DFT results

Calculations on CH3C(C)O* → CH3CC* + O* on the Al-terminated RuAl(100) surface with r2SCAN+rVV10//rev-vdW-DF2 (remark: the same calculation in rev-vdW-DF2 missed its lab check) yield an activation barrier from the adsorbed reactant of 1.63 eV.
Calculations on an O atom (bonded to 1 Ga and 2 Zn; 2.74 Å from the defect) at interstitial H (charge -1; as H on metal; nearest metals Zn at 1.6 Å, Zn at 1.7 Å, Zn at 2.9 Å, In at 2.9 Å and Ga at 3.0 Å) in amorphous multicomponent oxide with In, Ga and Zn cations in a mole ratio of 5:1:3 with r2SCAN (remark: not checked against measurements; a learned potential made the glass; usually not the lowest form at this charge; without the cell's charged background, about 0.2 eV higher per unit of positive charge; with the core hole its sign may differ) yield an initial-state O 1s binding-energy shift (relative to its element's mean in the defect-free film) of -0.73 eV and an initial-state O 1s binding-energy shift (relative to the same atom without the defect) of -0.11 eV.
With PBEsol ΔSCF on r2SCAN geometries, we obtain for F on O's site next to a vacancy of O in α-Al2O3 (space group R-3c) (charge +1, atom: Al with 4 O at 1.85 to 2.04 Å and 1 F at 1.99 Å, 1.7 Å from the defect) (remark: such values missed their lab check, which had only other elements) a core-level Al 2p binding-energy shift (relative to the perfect crystal) of 0.19 eV.
With HISS, we obtain for a Ga dangling bond (backed by three As) with added OH near the interface of Al2O3 on In0.5Ga0.5As(110) (In0.5Ga0.5As side of interface 2, the lower (110) face of In0.5Ga0.5As against Al2O3, 0.8 Å in) (remark: one site in one model; the site was built around H, so may be tight; a lower structure may be missing; the passivant also bonds to other atoms; includes a wider rearrangement of the stack; not checked against measurements) a binding energy (positive if bound) relative to a free OH radical (charge 0 before and after) of 5.33 eV, a binding energy (positive if bound) relative to a free OH radical (Fermi level at the VBM of In0.5Ga0.5As) of 3.89 eV, a binding energy (positive if bound) relative to a free OH radical (Fermi level at mid-gap of In0.5Ga0.5As) of 4.31 eV and a binding energy (positive if bound) relative to a free OH radical (Fermi level at the CBM of In0.5Ga0.5As) of 4.73 eV.
Calculations on polar orthorhombic (Pca21) HfO2 with Sn on 6.25% of the cation sites and uncompensated vacancies on 1.56% of the O sites (stress-free, one quasi-random Hf30Sn2O63 cell, single domain, axis 1 the long one and 3 along the polarization as counted from fluorite) with LDA (remark: not checked against measurements) yield a piezoelectric constant e33 of -1.43 C/m², a piezoelectric constant e31 of -1.47 C/m², a piezoelectric constant e32 of -1.50 C/m², a piezoelectric constant e15 of -0.20 C/m² and a piezoelectric constant e24 of 0.67 C/m².
Calculations on H⁻ formation from gaseous GaH3(OH2) by electron-induced ion-pair dissociation, leaving GaH2(OH2)⁺ with CCSD(T)//ωB97X-D3(BJ) (remark: not checked against measurements) yield a thermochemical threshold energy at 0 K of 8.58 eV.
Calculations on a slab model of the orthorhombic Pca21 Hf0.5Zr0.5O2 (101) surface (free-standing, 4 cation layers) (P ∥ c, alternating Hf/Zr planes, 1 × (OH⁻ on the P+ face, H⁺ on the P− face) adsorbed per 37 Å²) with one-shot HSE06 on r2SCAN+rVV10 orbitals and geometries (remark: not checked against measurements) yield a surface energy (mean of both faces, relative to the crystal and free H2O at 0 K) of 1.2 J/m2, an energy relative to the bulk monoclinic (P21/c) phase and free H2O at 0 K of 736.7 meV per cation, an energy of the crystal that it was cut from relative to the bulk monoclinic (P21/c) phase of 66.1 meV per cation and an energy change from the bare film (per pair of charges put on the faces, taking up H2O, negative if favorable) of -2.429 eV.
With PBEsol ΔSCF on r2SCAN+rVV10 geometries, we obtain for the bare m-ZrO2(-111) surface (remark: its lab check passed, but had no case like this; its calibration, in a metal, may not carry over) a core-level Zr 3d5/2 binding energy (interior line, about 4 Å deep, from the vacuum level, calibrated to one measured line) of 186.43 eV.
Calculations on the reaction Si-O + HF → Si-F + H-O of one molecule with one Si-O bond in non-crystalline Si4O5N2 (single typical site: bond length 1.59 Å, Si under attack with 4 O neighbors, departing O with 2 Si neighbors and a bond angle of 128°) with rev-vdW-DF2 on r2SCAN+rVV10 geometries (remark: the same calculation in r2SCAN+rVV10 missed its lab check on reaction energies; a learned potential made the glass; the attacked bond doesn't fully break) yield a reaction energy (from the free gas and the empty glass, negative if favourable) of 0.67 eV.
With HSE06, we obtain for oxygen vacancy in W(110)/a-HfO2/W(110) stack (N = 8.8×10¹³ cm⁻², a-HfO2 site coordinated to 4 Hf, 4.1 Å from the electrode's outermost plane at interface 1) (remark: one site in one model; includes a wider rearrangement of the stack; only its sign was checked against measurements) a shift of the electron barrier (positive if the effective work function rises) of -0.26 eV.
With r2SCAN, we obtain for a free-standing 1.2 nm diameter [110] nanowire of RhAl (space group Pm-3m) (36 atoms per repeat, as Al18Rh18) a mean change in bond length on relaxing from the ideal cut of -1.2 % and a largest distance between nuclei across the wire of 10.9 Å.
Calculations on the iron interstitial (Fe_i) in baddeleyite-type hafnium dioxide (charge +1, spin 3/2, about Ci symmetry, nucleus: O with 4 Hf at 2.16 to 2.26 Å, 3.11 Å from the atom with the most spin, mean of 2 alike) with r2SCAN on HSE06 geometries yield a net spin on the atom (in its Voronoi cell) of -0.010 electrons.
With PBEsol, we obtain for boron at the Σ5 [001](210) symmetrical tilt grain boundary in fcc rhodium (solute coverage of 1.24 nm⁻²) (remark: the same calculation in r2SCAN missed its lab check) a segregation energy from its most stable site in bulk Rh (negative if bound) (most stable site) of -1.27 eV.
With r2SCAN on HSE06 geometries, we obtain for Cu on Zn's site next to interstitial H in wurtzite ZnO (space group P63mc) (charge +1, spin 1/2, about Cs symmetry) a net spin on all the Cu atoms of 0.60 electrons, a net spin on all the H atoms of -0.01 electrons, a net spin on all the O atoms of 0.38 electrons and a net spin on all the Zn atoms of 0.03 electrons.
With rev-vdW-DF2//r2SCAN+rVV10, we obtain for the removal of one surface atom as PtCl4(g) on initially bare Pt(110), after adsorbing 18.4 Cl per nm² (0.87 nm² cell) (remark: not checked against measurements; a rebuilt layer, which a real surface needn't reach; an upper bound) a removal energy (at the easiest site found, with any ligands taken from the surface) of 3.42 eV.
Calculations on the aqueous cleavage of the Si-F bond of Si(OSiH3)3-F (a cluster model of fluorinated SiO2) by water (helped by NH4⁺) (extra explicit waters: 3, etchant: 1 M, mechanism: associative) with ωB97M-V/SMD//B3LYP-D4 (remark: this method missed its lab check) yield a Gibbs energy barrier at 25 °C (largest rise from the reactants or any minimum reached first) of 80.8 kJ/mol, a log10 of the Eyring rate per bond in s⁻¹ (25 °C, 1 mol/L of etchant) of -1.4 and a log10 of the second-order Eyring rate constant per bond in L mol⁻¹ s⁻¹ (25 °C, dilute limit) of -1.4.
With r2SCAN + Kubo-Greenwood on PBEsol geometries, we obtain for aluminum atoms randomly occupying titanium lattice sites in titanium (space group P63/mmc) (6.2 defects per 100 lattice sites, static lattice, directionally averaged) (remark: not checked against measurements) a residual resistivity of 86.5 μΩ cm and a residual resistivity per defect concentration of 14 μΩ cm per % of sites.
Calculations on an antiparallel bilayer of PtSe2 in AbC AcB stacking (at -4% biaxial strain, sites lettered from the bottom, anions in capitals) with optB86b-vdW (remark: not checked against measurements; sensitive to the choice of valence shells) yield an interlayer spacing between the facing atomic planes of 2.973 Å.
Calculations on an F atom (bonded to W of the surface) of reacted hexafluorobutadiene (split into 3 × F (on W) and C4F3 (on W)) on uncovered (110) face of tungsten (adsorbed at a surface density of 0.88 × 10¹⁴ per cm²) with r2SCAN ΔSCF on r2SCAN+rVV10 geometries (remark: not checked against measurements; other products may be lower) yield a core-level F 1s binding-energy shift (relative to F bonded to C in gaseous C4F6, 1.31 Å from its heavy neighbour, after adding the adsorbate-free surface's work function) of -6.13 eV, an initial-state part of the F 1s shift (relative to F bonded to C in gaseous C4F6, 1.31 Å from its heavy neighbour, after adding the adsorbate-free surface's work function) of -2.20 eV and a final-state (screening) part of the F 1s shift (relative to F bonded to C in gaseous C4F6, 1.31 Å from its heavy neighbour, after adding the adsorbate-free surface's work function) of -3.93 eV.
With optB88-vdW//r2SCAN+rVV10, we obtain for the reaction SiH2(NEt2)2 → C8H21N2Si* + H* (by C-H scission; SiH2(NEt2)2 = bis(diethylamino)silane) on clean (110) facet of Mo (1.12 nm² supercell) (remark: r2SCAN+rVV10 missed its lab check on barriers) a transition-state energy (relative to the separated reactants) of -2.43 eV.
Calculations on the reaction iPrOH → OiPr* + H* (by O-H scission, opening one of the surface's Si-N bonds; iPrOH = isopropanol) on a-Si3N4 with an areal density of 4.3 per nm² for NH2 and 4.3 per nm² for NH (surface cell area 1.16 nm², p = 10 Pa) with transition-state theory on optB88-vdW//r2SCAN+rVV10 (remark: r2SCAN+rVV10 missed its lab check on sticking probabilities; its edge-sharing tetrahedra may be unusually reactive; one patch of a glass that a learned potential made; the product can fall back, so it assumes a further step that takes 1 s; the slab has a lower form) yield a log10 of the net rate per site in s⁻¹, ignoring competing reactions (150 °C) of -5.3, a log10 of the net rate per site in s⁻¹, ignoring competing reactions (250 °C) of -4.5, a log10 of the net rate per site in s⁻¹, ignoring competing reactions (350 °C) of -4.4 and a log10 of the net rate per site in s⁻¹, ignoring competing reactions (450 °C) of -5.4.
With r2SCAN, we obtain for an H atom (of a hydroxyl; nearest O at 0.972 and 2.10 Å; its O has Zn at 2.04 Å (which has 5 O), In at 2.22 Å (6 O)) at interstitial H (charge +1; as a hydroxyl; nearest metals Zn at 2.5 Å, Ga at 2.6 Å, In at 2.6 Å, Zn at 2.9 Å and In at 3.1 Å) in a-InGaZnO4 (cooling rate 270 K/ps) (remark: such values missed their lab check, which had only other elements; a learned potential made the glass) a quadrupole coupling C_Q of ²H of 0.279 MHz and a field-gradient asymmetry η of 0.04.
Calculations on the Σ11(332)[1-10] STGB in bcc Fe with PBEsol (remark: not checked against measurements; the boundary has opposed moments; the cleaved cell has opposed moments) yield a work of separation of 4.91 J/m².
Calculations on wurtzite GaN containing 16.7 at.% indium relative to total cations ((0001) film, biaxial strain ε = +2%, one Ga40In8N48 quasirandom cell, no domain walls) with r2SCAN+rVV10 (remark: not checked against measurements) yield an elastic constant C11 of 300 GPa, an elastic constant C12 of 105 GPa, an elastic constant C13 of 92 GPa, an elastic constant C33 of 323 GPa and an elastic constant C44 of 89 GPa.
Calculations on Be on C's site in 4H-SiC (space group P63mc) (on the 2a site with 4 Si neighbours at a mean 1.89 Å) with DD-RSH-CAM yield a transition level above valence band (0/-1) of 1.81 eV, a transition level below conduction band (0/-1) of 1.53 eV, a transition level above valence band (-1/-2) of 2.35 eV and a transition level below conduction band (-1/-2) of 0.98 eV. In the lab, SiC (6H, P63mc) shows a defect level above the valence band of 420 meV, or 0.42 eV (for Be, 300 to 1000 K, acceptor, Hall data) and a defect level above the valence band of 0.32 eV (for Be, acceptor). In the lab, SiC (phase not stated) shows a defect level above the valence band of 0.42 eV (for Be, Hall mobility, acceptor, one of two levels of double acceptor, simplified analysis, Hall measurements) and a defect level above the valence band of 0.6 eV (for Be, Hall mobility, acceptor, one of two levels of double acceptor, simplified analysis, Hall measurements).
With r2SCAN + T-matrix and Boltzmann transport, we obtain for Be on Al's site in AlSb (space group F-43m) (charge -1, no free-carrier scattering, 1e20 defects/cm³) (remark: this method missed its lab check on dopants that give free carriers; the defect's scattering is probably a little low) a reduction of the lattice thermal conductivity at 300 K of 25 % and an added thermal resistivity at 300 K of 5.4 m K/kW.
Calculations on the Si-terminated MoSi2(10-11) slab (hexagonal bulk structure) with MoO2Br2 adsorbed with rev-vdW-DF2 (remark: this method missed its lab check on binding energies) yield a harmonic free energy of adsorption at 10 Pa (200 °C) of -1.95 eV, a harmonic free energy of adsorption at 10 Pa (300 °C) of -1.66 eV and a harmonic free energy of adsorption at 10 Pa (400 °C) of -1.37 eV.
Calculations on Cr on Cu's site in Cu (space group Fm-3m) with RPBE yield a local moment on the solute of 3.3 μB and a change in the total moment from the defect of 4.0 μB.
With scalar-relativistic CCSD(T), we obtain for the P + Y system (two neutral atoms in free space) (lowest-lying state found, central collision (b = 0), energy in the centre-of-mass frame) (remark: not checked against measurements) a distance of closest approach (at 1 eV) of 1.827 Å, a distance of closest approach (at 3 eV) of 1.744 Å, a distance of closest approach (at 10 eV) of 1.564 Å, a distance of closest approach (at 100 eV) of 1.039 Å, a distance of closest approach (at 300 eV) of 0.770 Å and a distance of closest approach (at 1000 eV) of 0.524 Å.
Calculations on Co at the Σ7 (0001) twist grain boundary in hcp Ru (substituting for Ru, 0.75 solute atoms per nm²) with PBEsol + Landauer transport (remark: the same calculation in r2SCAN missed its lab check on pure metals' clean boundaries; what a magnetic solute adds depends strongly on the functional; may not be converged) yield a specific resistance of one spin channel alone (spin up) of 1.24 fΩ m² and a specific resistance of one spin channel alone (spin down) of 1.24 fΩ m².
With PBEsol, we obtain for Ca and Si co-doped wurtzite AlN (8.33% and 8.33% of cation sites, respectively) ((0001) layer biaxially strained by 0%, one Al40Ca4Si4N48 quasirandom cell, no configurational averaging) (remark: not checked against measurements) a longitudinal sound speed along c at open circuit of 10.16 km/s.
With optB88-vdW//rev-vdW-DF2, we obtain for CH3C(C)OH(a) → CH3C(C)O(a) + H(a) on the (110) face of CsCl-prototype RuSi terminated by both Ru and Si (remark: not checked against measurements) a reaction energy (each species adsorbed separately) of -0.14 eV.